With DFT-PBEsol, we obtain for Ba2PdAuP2 in P-6m2 (at 4 gigapascals) (remark: without LO-TO splitting) a highest-frequency Γ mode without LO–TO splitting of 291 cm⁻¹.
With HISS, we obtain for AuZn2Al6 in P-62m (remark: without LO-TO splitting) a highest-frequency Γ mode without LO–TO splitting of 307 cm⁻¹.
Calculations on SnBi2Se2Te2 in R3m ((0001) plane strained biaxially by +0.8%) with rVV10 (remark: without LO-TO splitting) yield a highest-frequency Γ mode without LO–TO splitting of 152 cm⁻¹.
Calculations on Lu3As2Bi in P-3m1 with DFT-PBEsol (remark: without LO-TO splitting) yield a highest-frequency Γ mode without LO–TO splitting of 192 cm⁻¹.
Calculations on gallium antimonate (GaSbO4) in C2/m with DFT (r2SCAN) (remark: without LO-TO splitting) yield a highest-frequency Γ mode without LO–TO splitting of 932 cm⁻¹.
Calculations on BaCaHg2Al2 in P-3m1 with SevenNet-l3i5 (machine-learned potential) (remark: without LO-TO splitting) yield a highest-frequency Γ mode without LO–TO splitting of 191 cm⁻¹.
Calculations on YNiGe2 in Amm2 with hybrid DFT (HSE06) (remark: without LO-TO splitting) yield a highest-frequency Γ mode without LO–TO splitting of 345 cm⁻¹.
With HSEsol, we obtain for SrMgCu2Si2 in P-3m1 (remark: without LO-TO splitting) a highest-frequency Γ mode without LO–TO splitting of 308 cm⁻¹.
With r2SCAN+D3(BJ), we obtain for Hf2GeS4Se2 in Cm (-1.5% uniaxial strain along [010]) (remark: without LO-TO splitting) a highest-frequency Γ mode without LO–TO splitting of 363 cm⁻¹.
With DFT-PBEsol, we obtain for In4PbS3 in I4/mmm (remark: without LO-TO splitting) a highest-frequency Γ mode without LO–TO splitting of 212 cm⁻¹.
With DFT (r2SCAN), we obtain for Rh3Ga2Al in P4/mmm (remark: without LO-TO splitting) a highest-frequency Γ mode without LO–TO splitting of 351 cm⁻¹.
With PET-OMat-S (machine-learned potential), we obtain for ordered NiS0.5Te0.5 in P-4m2 (remark: without LO-TO splitting) a highest-frequency Γ mode without LO–TO splitting of 406 cm⁻¹.
Calculations on Ta4Pd in Fmmm with hybrid DFT (HSE06) (remark: without LO-TO splitting) yield a highest-frequency Γ mode without LO–TO splitting of 181 cm⁻¹.
Calculations on ordered Mg0.4Cd0.6S in R3m with DFT-PBEsol (remark: without LO-TO splitting) yield a highest-frequency Γ mode without LO–TO splitting of 383 cm⁻¹.
With HISS, we obtain for BaMgAg2Si in I-4m2 (remark: without LO-TO splitting) a highest-frequency Γ mode without LO–TO splitting of 219 cm⁻¹.
Calculations on NaSrSb in F-43m with DFT-PBEsol (remark: doubtful; without LO-TO splitting) yield a highest-frequency Γ mode without LO–TO splitting of 151 cm⁻¹.
Calculations on Zn4SSeTe2 in Amm2 with PET-OMat-S (machine-learned potential) (remark: without LO-TO splitting) yield a highest-frequency Γ mode without LO–TO splitting of 244 cm⁻¹.
With DFT (r2SCAN), we obtain for Pd2Ga3 in P-3m1 (remark: without LO-TO splitting) a highest-frequency Γ mode without LO–TO splitting of 221 cm⁻¹.
With DFT (r2SCAN), we obtain for Cu2MnSnSSe3 in Cm (remark: without LO-TO splitting) a highest-frequency Γ mode without LO–TO splitting of 306 cm⁻¹.
With HSEsol, we obtain for MgCdSe2 in P4/mmm (remark: without LO-TO splitting) a highest-frequency Γ mode without LO–TO splitting of 183 cm⁻¹.
With DFT (r2SCAN), we obtain for InAl6N7 in R3m (+1% [0001] uniaxial strain, lateral dimensions fixed) (remark: without LO-TO splitting) a highest-frequency Γ mode without LO–TO splitting of 871 cm⁻¹.
With MACE-MPA-0 (machine-learned potential), we obtain for trinickel silicide (Ni3Si) in Pm-3m (remark: without LO-TO splitting) a highest-frequency Γ mode without LO–TO splitting of 300 cm⁻¹.
With DFT (LDA), we obtain for Pb3Bi2S6 in R-3m (remark: without LO-TO splitting) a highest-frequency Γ mode without LO–TO splitting of 251 cm⁻¹.
With SevenNet-l3i5 (machine-learned potential), we obtain for Sc4C3 in I-43d (remark: without LO-TO splitting) a highest-frequency Γ mode without LO–TO splitting of 657 cm⁻¹.